First-principles data

amorphous InGaZnO₄, O atom (bonded to 1 In, 1 Ga and 1 Zn at 1.89 to 2.18 Å), pristine, quenched model 5
functional: r2SCAN with semicore states
remark: such values missed their lab check; a learned potential made the glass
¹⁷O QCC (C_Q): 3.60 MHz

initially bare α-quartz SiO2(0001), closed by siloxane bridges, then modified (added HF: 0.7 per nm²), recoil ejection of F from the surface, F recoil perpendicular to and away from the surface, outermost site, 1 F–Si surface bond, cell area 1.44 nm², 0 K
functional: HSE06 on r2SCAN geometries
remark: not checked against measurements
unrelaxed removal energy of neutral F (all atoms fixed): 6.92 eV